Simulation summary

According to r2SCAN+rVV10, a slab model of the monoclinic Hf0.5Zr0.5O2 (110) surface (P21/c, free-standing, 8 cation layers) (Hf and Zr occupying alternate planes, O adatoms in a peroxide configuration, 3 per side per 38 Å² surface cell) (remark: not checked against measurements; the k-mesh can miss a band edge) has an ionisation energy (face with the higher vacuum level) of 7.12 eV, an ionisation energy (face with the lower vacuum level) of 6.61 eV, an electron affinity (face with the higher vacuum level) of 4.10 eV, an electron affinity (face with the lower vacuum level) of 3.60 eV and a calculated band gap (counting any surface states) of 3.0 eV.